According to GGA-PBEsol, Zr<sub>2</sub>CN (space group R-3m) has a DOS near E<sub>F</sub> (about ±0.2 eV) of 0.268 states/eV per atom.

At the GGA-PBE level, the (010) face of Nb<sub>2</sub>WMo<sub>2</sub> (space group Fmm2) (t<sub>film</sub> = 4.6 Å) shows a DOS near E<sub>F</sub> (about ±0.2 eV) of 1.135 states/eV per atom.

According to GGA-PBE, ordered NiGe<sub>0.5</sub>Si<sub>0.5</sub> (space group Pmc2<sub>1</sub>) has a DOS near E<sub>F</sub> (about ±0.2 eV) of 0.274 states/eV per atom.

At the GGA-PBEsol level, RuCo4 (space group C2/m) shows a DOS near E<sub>F</sub> (about ±0.2 eV) of 1.492 states/eV per atom, a spin polarization P close to the Fermi level of -22.76 % and a maximum local spin moment of 1.431 μB.

At the DFT-LDA level, the (100) surface of TiVCo2Si2 (space group Pmn21) (7.2 Å film) shows a DOS near E<sub>F</sub> (about ±0.2 eV) of 1.186 states/eV per atom.

At the RPBE level, the (111) face of fcc nickel (t<sub>film</sub> = 12.2 Å) shows a DOS near E<sub>F</sub> (about ±0.2 eV) of 1.737 states/eV per atom, a spin polarization P close to the Fermi level of -80.28 % and a maximum local spin moment of 0.749 μB.

At the GGA-PBE level, the (001) face of TiNbN<sub>2</sub> (space group I4<sub>1</sub>/amd) (t<sub>film</sub> = 10.7 Å) shows a DOS near E<sub>F</sub> (about ±0.2 eV) of 0.488 states/eV per atom.

According to GGA-PBE, HfRh3 (space group Pm-3m) has a DOS near E<sub>F</sub> (about ±0.2 eV) of 0.908 states/eV per atom and a mean carrier speed at the Fermi energy of 4.195 10⁵ m/s.

At the DFT-LDA level, the (100) face of CaCu<sub>2</sub>Si<sub>2</sub> (space group I4/mmm) (t<sub>film</sub> = 8.1 Å) shows a DOS near E<sub>F</sub> (about ±0.2 eV) of 0.414 states/eV per atom.

According to vdW-DF-cx, RuNiAl<sub>2</sub> (space group P4/mmm) has a DOS near E<sub>F</sub> (about ±0.2 eV) of 0.350 states/eV per atom and a mean carrier speed at the Fermi energy of 5.338 10⁵ m/s.

At the r²SCAN level, the (010) face of Ti<sub>2</sub>HfCN<sub>2</sub> (space group Immm) (t<sub>film</sub> = 8.8 Å) shows a DOS near E<sub>F</sub> (about ±0.2 eV) of 0.306 states/eV per atom.

At the r²SCAN level, the (110) face of MnNiAl<sub>2</sub> (space group P4/mmm) (t<sub>film</sub> = 5.9 Å) shows a DOS near E<sub>F</sub> (about ±0.2 eV) of 0.432 states/eV per atom, a spin polarization P close to the Fermi level of -42.70 % and a maximum local spin moment of 3.887 μB.